Compound, Symmetry, System, Method, Remark, γ_surf [J/m²]
cubic Al₂CuNi(110) surface, Fm3̄m, slab thickness = 6.2 Å, vdW-DF2, doubtful: it includes the strain energy of another functional's geometry, 0.7
Ti6CO2, Pnnm, "(001) surface, 17.8 Å film", MACE-MPA-0 (machine-learned potential), -, 1.9
hexagonal RuSiZn₂(101̄0) surface, P6₃/mmc, slab thickness = 3.4 Å, r²SCAN, -, 1.7
tetragonal TaTi₈(100) surface, I4/mmm, slab thickness = 8.7 Å, r2SCAN+D3(BJ), -, 2.4
rhombohedral C₃Nb₂Ta₂(101̄1) surface, R3̄m, slab thickness = 10.7 Å, HSE, doubtful: it includes the strain energy of another functional's geometry, 3.2
Ti8C2N, C2/m, "(001) surface, 13.4 Å film", r²SCAN, -, 2.0
tetragonal FeIr₂Rh(100) surface, I4/mmm, slab thickness = 3.8 Å, DFT-LDA, doubtful: it includes the strain energy of another functional's geometry, 3.5
tetragonal Ba₂FInO₃(100) surface, P4/nmm, slab thickness = 4.2 Å, r²SCAN, -, 0.7
hexagonal Co₃GaSc₂(101̄0) surface, P6₃/mmc, slab thickness = 8.6 Å, r2SCAN+rVV10, doubtful: it includes the strain energy of another functional's geometry, 2.1
MnAuCuAl, F-43m, "(110) surface, 8.6 Å film", GGA-PBEsol, -, 1.5
cubic AgCuScY(110) surface, F4̄3m, slab thickness = 9.7 Å, HSE, doubtful: it includes the strain energy of another functional's geometry, 1.1
SrRhSn, P4/nmm, "(100) surface, 13.4 Å film", PET-OMAD-S (machine-learned potential), -, 0.7
tetragonal AuHf₂Ni₂(100) surface, P4/mbm, slab thickness = 6.9 Å, GGA-PBEsol, -, 2.3
Sr2Ca2Zn3, R-3m, "(10-11) surface, 8.9 Å film", GGA-PBEsol, -, 0.7
tetragonal Ag₃MnS₄(100) surface, I4̄2m, slab thickness = 11.2 Å, HSE, doubtful: it includes the strain energy of another functional's geometry, 0.3
tetragonal CaP₂Pd₄(001) surface, P4₂/mnm, slab thickness = 3.7 Å, rev-vdW-DF2, doubtful: it includes the strain energy of another functional's geometry, 1.4
Y6Zn5Al, Cmmm, "(010) surface, 7.5 Å film", PET-OMAD-S (machine-learned potential), -, 1.0
monoclinic F₆FeY(100) surface, C2/m, slab thickness = 13.1 Å, SevenNet-0 (machine-learned potential), -, 0.9
RhAsS, Pca21, "(010) surface, 17.3 Å film", GGA-PBEsol, -, 1.6
trigonal O₆Os₂Sr(101̄1) surface, P3̄1m, slab thickness = 6.8 Å, r2SCAN+D3(BJ), -, 0.8
La3RhAg2In3, P-62m, "(10-10) surface, 6.5 Å film", PET-OMAD-S (machine-learned potential), -, 0.8
tetragonal Ga₄ScV₂(101) surface, I4/mmm, slab thickness = 8.0 Å, GGA-PBEsol, -, 1.7
tetragonal AlGaHf(100) surface, P4/nmm, slab thickness = 7.7 Å, PET-MAD-S 1.6 (machine-learned potential), -, 1.7
orthorhombic MnNi₅(010) surface, Cmmm, slab thickness = 20.9 Å, HSE, doubtful: it includes the strain energy of another functional's geometry, 2.2
cubic AgPdSc₂(110) surface, Fm3̄m, slab thickness = 7.0 Å, PET-OMAD-S (machine-learned potential), -, 1.2
orthorhombic Ag₃Mg₃Zn₂(100) surface, Immm, slab thickness = 8.3 Å, r²SCAN, -, 1.0
marcasite iron disulfide(100) surface, Pnnm, slab thickness = 8.8 Å, rSCAN, doubtful: it includes the strain energy of another functional's geometry, 2.1
Nb3Se4, P63/m, "(0001) surface, 8.6 Å film", GGA-PBEsol, -, 1.2
TaNb9, P4/mmm, "(110) surface, 6.9 Å film", r²SCAN, -, 2.3
cubic AgMg₂Ni(110) surface, Fm3̄m, slab thickness = 11.1 Å, HSE, doubtful: it includes the strain energy of another functional's geometry, 1.0
monoclinic Al₂As₄Ba₂Mg(010) surface, C2/m, slab thickness = 8.1 Å, HSE, doubtful: it includes the strain energy of another functional's geometry, 0.8
orthorhombic GaLa₂NiSi₂(010) surface, Imm2, slab thickness = 8.4 Å, PET-OMat-S (machine-learned potential), -, 1.1